formula & case & method & remark & result \\
\hline
ThRh3(100)/Nd2O2Se(01-11) & - & r2SCAN+rVV10 with HSE06 band edges & this method failed a lab check: a barrier's change between two metals on one substrate; 4f levels left out & electron barrier 1.13 eV; hole barrier 1.85 eV \\
CoSi2(110) grown on Li3N(10-10) & - & r2SCAN+rVV10 & - & shortest distance across 2.06 Å; interface dipole 2.17 eV \\
crystalline Zr electrode on a-ZrO2, with 2 O/nm² at the interface & - & r2SCAN meta-GGA & a learned potential made the glass; this method failed its lab check & effective work function 3.504 eV \\
Xe(100) grown on AgLaOS(102) & - & r2SCAN+rVV10 & - & work of separation 0.20 J/m²; shortest distance across 3.48 Å; interface dipole -0.34 eV \\
Gd3Si5/AlAs(001) & - & r2SCAN with HSE06 band edges & this method failed a lab check: a barrier's change between two contacts on one III–V crystal; this method failed a lab check: a barrier's change between two nitrides or other such compounds on Si or Ge; 4f levels left out & electron barrier 0.32 eV; hole barrier 1.67 eV \\
N in place of C at the interface of TiC(111) on 4H-SiC(0001) & 3.05×10¹⁴ per cm² & r2SCAN meta-GGA & a lone dopant may differ; an idealized interface; this method failed its lab check on Si and Ge & shift of the electron barrier (doped less clean) 0.01 eV \\
Cu3Sn(100) grown on Sr3P2O8(0001) & - & r2SCAN+rVV10 & - & shortest distance across 2.57 Å; interface dipole 1.89 eV \\
Al(111) on WSi-ended W5Si3(110) (W5Si3 structure) & - & r2SCAN+rVV10 & - & spacing 1.79 Å \\